Cs3VF8 (Cm)
functional: r2SCAN+U
formation energy from the elements: -2.93 eV per atom

Sb₄Te₃Se₃ (No. 26)
functional: HSE06+D3
formation energy from the elements: -0.17 eV per atom

Tm₃Sb₅O₁₂ (No. 217)
functional: r2SCAN
formation energy from the elements: -2.45 eV per atom

Hf2Pd3Zn (P4mm)
functional: r2SCAN
formation energy from the elements: -0.73 eV per atom

Cd₂ZnSe₂S (No. 36)
functional: r2SCAN
formation energy from the elements: -0.81 eV per atom

NaAlP₂S₆ (No. 43)
functional: r2SCAN
formation energy from the elements: -0.78 eV per atom

InWO4 (P-1)
functional: r2SCAN
formation energy from the elements: -2.04 eV per atom

GaCrO3 (C2/c)
functional: r2SCAN+U
formation energy from the elements: -2.27 eV per atom

CaIn2P2 (P63/mmc)
functional: r2SCAN
formation energy from the elements: -0.78 eV per atom

spinel zinc indate
functional: HSE06
formation energy from the elements: -1.58 eV per atom

GaAsO₄ (gallium arsenate) (No. 20)
functional: HSE06
formation energy from the elements: -1.58 eV per atom
experiment: GaAsO4 (P3121): formation enthalpy -240.6 kcal/mol (298 K)

Li₄TiO₄ (lithium orthotitanate) (No. 63)
functional: HSE06
formation energy from the elements: -2.49 eV per atom

Tb₅ZnTe₄ (No. 87)
functional: r2SCAN+rVV10
formation energy from the elements: -1.36 eV per atom

Ba₃Cd₂Bi₂Sb₂ (No. 12)
functional: r2SCAN+rVV10
formation energy from the elements: -0.90 eV per atom

Zr₈O₃N₂ (No. 166)
functional: r2SCAN
formation energy from the elements: -1.83 eV per atom

Pb₂WO₅ (No. 14)
functional: r2SCAN+rVV10
formation energy from the elements: -1.89 eV per atom